DFT results

HSE06 (relaxed in HSE06) run on low-density amorphous InGaZnO₄ (5.53 g/cm³) with one O atom replaced by F, at an O site originally bonded to Ga at 1.85 Å, Zn at 1.87 Å, Zn at 1.97 Å (remark: a learned potential made the glass; not checked against measurements; one site in one model; the glass itself moved as HSE06 relaxed it) finished: O vacancy filling energy relative to ½F₂ (q = 0 empty, q = +1 filled, E_F at the CBM, negative if exothermic) = -4.74 eV, O vacancy filling energy relative to ½F₂ (q = +2 empty, q = +1 filled, E_F at the CBM, negative if exothermic) = -4.33 eV
HSE06 (relaxed in HSE06) run on Cl_O in amorphous In-Ga oxide (In:Ga = 1:5), at an O site originally bonded to Ga at 1.87 Å, Ga at 1.89 Å, In at 2.13 Å (remark: a learned potential made the glass; not checked against measurements; one site in one model; includes a lasting rearrangement of the glass) finished: O vacancy filling energy relative to ½Cl₂ (q = 0 empty, q = +1 filled, E_F at the CBM, negative if exothermic) = -1.72 eV